Q: What does our DFT code (r2SCAN) give for SnS containing 10^18.35 Na atoms/cm³, grown at 500 °C and anion richness 1 (0 = anion-poor, 1 = anion-rich)?
A: The log10 of the p-type carrier density in 1/cm³ is 20.04, the acceptor level EA is 0.00141 eV, the log10 of the compensating charge density in e/cm³ is 13.02, the decimal logarithm of the solubility in atoms per cubic centimetre is 20.48 and the dopant supersaturation is -0.453 eV.

Task: estimate the HSE (33% exact exchange) defect energies in mass action result for CuI, doped with 10^16 cm⁻³ Li, grown at 225 °C with anion share 0.7.
Answer: log10 of the p-type carrier density in 1/cm³ 19.62 and dopant supersaturation -0.428 eV

Q: What does HSE (25% exact exchange in Si, 33% in Ge) defect energies with mass action give for a crystal of silicon grown at 900 °C with boron impurities at a density of 10^19.4 cm⁻³?
A: The log10 of the p-type carrier density in 1/cm³ is 19.40 and the dopant supersaturation is 0.167 eV.

Task: estimate the VASP (PBEsol) result for GaAs doped with beryllium (10^19.8 cm⁻³) and selenium (10^19.5 cm⁻³) at a growth temperature of 900 °C and an anion share of 0.5.
Answer: log10 of the p-type carrier density in 1/cm³ 19.50, log10 of the compensating charge density in e/cm³ 19.34 and dopant supersaturation -0.130 eV

Task: estimate the DFT code (r2SCAN) result for SnSe containing 10^19.63 Na atoms/cm³, grown at 700 °C and anion richness 1 (0 = anion-poor, 1 = anion-rich).
Answer: log10 of the p-type carrier density in 1/cm³ 20.42, log10 of the compensating charge density in e/cm³ 15.82, decimal logarithm of the solubility in atoms per cubic centimetre 20.67 and dopant supersaturation -0.302 eV

Task: estimate the VASP (PBEsol) result for MoS₂ doped with niobium (10^20 cm⁻³) and rhenium (10^19.8 cm⁻³) at a growth temperature of 900 °C and an anion share of 0.75.
Answer: log10 of the p-type carrier density in 1/cm³ 19.55, decimal logarithm of the solubility in atoms per cubic centimetre 20.85 and dopant supersaturation -0.502 eV

Q: What does our DFT code (r2SCAN) give for ZnTe containing 10^17.9 P atoms/cm³, grown at 650 °C and anion richness 0.3 (0 = anion-poor, 1 = anion-rich)?
A: The log10 of the p-type carrier density in 1/cm³ is 17.78, the acceptor level EA is 0.0447 eV and the dopant supersaturation is -0.758 eV.

Q: What does VASP (PBEsol) give for BP, doped with 10^19.45 cm⁻³ Be, grown at 1100 °C with anion share 0.6?
A: The log10 of the p-type carrier density in 1/cm³ is 19.45, the decimal logarithm of the solubility in atoms per cubic centimetre is 19.40 and the dopant supersaturation is 0.0202 eV.

Q: What does VASP (PBEsol) give for mercury-doped AlSb containing 10 mol% AlAs, with a dopant concentration of 10^20.1 cm⁻³, grown at 900 °C and anion share 0.75?
A: The log10 of the p-type carrier density in 1/cm³ is 20.10 and the dopant supersaturation is 0.133 eV.

Task: estimate the VASP (PBEsol) result for CuInSe2, doped with 10^18 cm⁻³ Li, grown at 600 °C with anion share 0.4 and copper share 0.8.
Answer: log10 of the p-type carrier density in 1/cm³ 20.20, acceptor level EA 0.0386 eV, log10 of the compensating charge density in e/cm³ 18.13 and dopant supersaturation -0.659 eV

Q: What does VASP (PBEsol with hybrid band edges) give for GaSb containing 10^18.15 Cd atoms/cm³, grown at 700 °C and anion richness 0.45 (0 = anion-poor, 1 = anion-rich)?
A: The log10 of the p-type carrier density in 1/cm³ is 18.65, the log10 of the compensating charge density in e/cm³ is 15.53 and the dopant supersaturation is -0.541 eV.

Task: estimate the VASP (PBEsol with hybrid band edges) result for Si with 10% Ge, doped with 10^19.45 cm⁻³ B, grown at 425 °C.
Answer: log10 of the p-type carrier density in 1/cm³ 19.45, acceptor level EA 0.0254 eV and dopant supersaturation 0.564 eV

Task: estimate the DFT code (r2SCAN) result for Ga-doped GeSi (10% Si, [Ga] = 10^20.22 cm⁻³) grown at 900 °C.
Answer: log10 of the p-type carrier density in 1/cm³ 20.22, decimal logarithm of the solubility in atoms per cubic centimetre 20.92 and dopant supersaturation -0.540 eV

Q: What does VASP (PBEsol with hybrid band edges) give for Ge–35% Si alloy with gallium doping of 10^20.35 cm⁻³, grown at 900 °C and a hydrogen partial pressure of 10^0 bar?
A: The log10 of the p-type carrier density in 1/cm³ is 20.35, the acceptor level EA is 0.0204 eV and the dopant supersaturation is -0.0336 eV.

Q: What does VASP (PBEsol) give for CuAlS₂ grown at 720 °C (anion share 1, Cu share 0.95) with Be at a doping level of 10^19.58 cm⁻³?
A: The log10 of the p-type carrier density in 1/cm³ is 20.55, the log10 of the compensating charge density in e/cm³ is 16.84 and the dopant supersaturation is -0.219 eV.

Task: estimate the VASP (PBEsol with hybrid band edges) result for zinc-doped InAs containing 47 mol% GaAs, with a dopant concentration of 10^17.98 cm⁻³, grown at 720 °C and anion share 0.57.
Answer: log10 of the p-type carrier density in 1/cm³ 17.92, acceptor level EA 0.0190 eV, log10 of the compensating charge density in e/cm³ 14.93, decimal logarithm of the solubility in atoms per cubic centimetre 20.15 and dopant supersaturation -0.719 eV

Q: What does VASP (PBEsol with hybrid band edges) give for InP containing 10^18.4 Mg atoms/cm³, grown at 1000 °C and anion richness 0.7 (0 = anion-poor, 1 = anion-rich)?
A: The log10 of the p-type carrier density in 1/cm³ is 18.14, the acceptor level EA is 0.0331 eV, the log10 of the compensating charge density in e/cm³ is 17.72, the decimal logarithm of the solubility in atoms per cubic centimetre is 19.05 and the dopant supersaturation is -0.164 eV.

Q: What does VASP (PBEsol with hybrid band edges) give for niobium-doped WSe₂ containing 10 mol% WS₂, with a dopant concentration of 10^20.7 cm⁻³, grown at 1100 °C and anion share 0.8?
A: The log10 of the p-type carrier density in 1/cm³ is 20.70, the acceptor level EA is 0.144 eV, the decimal logarithm of the solubility in atoms per cubic centimetre is 20.76 and the dopant supersaturation is -0.0388 eV.

Q: What does HSE06 defect energies in mass action give for 4H-SiC grown at T = 1800 °C with anion share 0.8 and doped with Al to 10^18.9 cm^-3?
A: The log10 of the p-type carrier density in 1/cm³ is 17.74, the log10 of the compensating charge density in e/cm³ is 14.31 and the dopant supersaturation is -0.663 eV.

Q: What does VASP (PBEsol with hybrid band edges) give for GaAs containing 10^18.05 Zn atoms/cm³, grown at 700 °C and anion richness 0.7 (0 = anion-poor, 1 = anion-rich)?
A: The log10 of the p-type carrier density in 1/cm³ is 17.99, the decimal logarithm of the solubility in atoms per cubic centimetre is 19.96 and the dopant supersaturation is -0.751 eV.

Task: estimate the DFT code (r2SCAN) result for Ge co-doped with Ga (10^20.45 cm⁻³) and Sn (10^20.7 cm⁻³) and grown at 900 °C.
Answer: log10 of the p-type carrier density in 1/cm³ 20.45, decimal logarithm of the solubility in atoms per cubic centimetre 20.95 and dopant supersaturation -0.214 eV

Task: estimate the DFT code (r2SCAN) result for phosphorus-doped ZnTe containing 20 mol% MgTe, with a dopant concentration of 10^17.9 cm⁻³, grown at 750 °C and anion share 0.55.
Answer: log10 of the p-type carrier density in 1/cm³ 17.67, decimal logarithm of the solubility in atoms per cubic centimetre 19.40 and dopant supersaturation -0.596 eV

Q: What does VASP (PBEsol) give for (Na, Cl) co-doped ZnTe–1% ZnSe (10^15.4 cm⁻³ Na, 10^16 cm⁻³ Cl) grown at 475 °C and anion share 0.45?
A: The log10 of the p-type carrier density in 1/cm³ is 16.85, the acceptor level EA is 0.0450 eV and the dopant supersaturation is 0.337 eV.

Task: estimate the VASP (PBEsol) result for magnesium-doped GaAs containing 45 mol% GaP, with a dopant concentration of 10^17.8 cm⁻³, grown at 1000 °C and anion share 0.6.
Answer: log10 of the p-type carrier density in 1/cm³ 17.73, acceptor level EA 0.0288 eV, decimal logarithm of the solubility in atoms per cubic centimetre 19.65 and dopant supersaturation -0.593 eV

Task: estimate the DFT code (r2SCAN) result for WSe₂ containing 10^17.5 As atoms/cm³, grown at 1025 °C and anion richness 0.35 (0 = anion-poor, 1 = anion-rich).
Answer: log10 of the p-type carrier density in 1/cm³ 17.32, acceptor level EA 0.0903 eV, decimal logarithm of the solubility in atoms per cubic centimetre 19.74 and dopant supersaturation -0.733 eV

Q: What does VASP (PBEsol) give for a crystal of AlSb with magnesium doping of 10^17.6 per cm³, thermally annealed at 450 °C following 450 °C growth at anion share 0.5 under hydrogen at 10^−1 bar?
A: The log10 of the p-type carrier density in 1/cm³ is 17.54 and the dopant supersaturation is -0.359 eV.

Task: estimate the VASP (PBEsol with hybrid band edges) result for niobium-doped WS₂ containing 5 mol% WSe₂, with a dopant concentration of 10^20.65 cm⁻³, grown at 1100 °C and anion share 0.8.
Answer: log10 of the p-type carrier density in 1/cm³ 20.65, acceptor level EA 0.184 eV, decimal logarithm of the solubility in atoms per cubic centimetre 20.52 and dopant supersaturation 0.0902 eV

Task: estimate the DFT code (r2SCAN) result for CuGaO₂ grown at 1100 °C (anion share 0.66, Cu share 1) with Mg at a doping level of 10^20.45 cm⁻³.
Answer: log10 of the p-type carrier density in 1/cm³ 20.22 and dopant supersaturation -0.659 eV

Task: estimate the VASP (PBEsol with hybrid band edges) result for BP–BAs alloy (40% BAs) doped with Be to 10^18.5 cm⁻³, grown at 900 °C, anion share 0.25 and a hydrogen partial pressure of 10^−3 bar, with a post-growth anneal at 575 °C.
Answer: log10 of the p-type carrier density in 1/cm³ 18.27 and dopant supersaturation -0.154 eV

Q: What does VASP (PBEsol) give for a crystal of germanium grown at 900 °C with gallium impurities at a density of 10^19.7 cm⁻³?
A: The log10 of the p-type carrier density in 1/cm³ is 19.70, the acceptor level EA is 0.00790 eV and the dopant supersaturation is -0.849 eV.

Task: estimate the DFT code (r2SCAN) result for ZnTe with 3% MgTe, doped with 10^18.3 cm⁻³ P, grown at 1000 °C with anion share 0.55 and 10^0 bar of hydrogen, annealed at 450 °C.
Answer: log10 of the p-type carrier density in 1/cm³ 18.66, decimal logarithm of the solubility in atoms per cubic centimetre 20.08 and dopant supersaturation -0.787 eV

Task: estimate the VASP (PBEsol) result for CdTe, doped with 10^17.75 cm⁻³ P, grown at 1000 °C with anion share 0.2.
Answer: log10 of the p-type carrier density in 1/cm³ 17.69, log10 of the compensating charge density in e/cm³ 16.45, decimal logarithm of the solubility in atoms per cubic centimetre 19.74 and dopant supersaturation -0.713 eV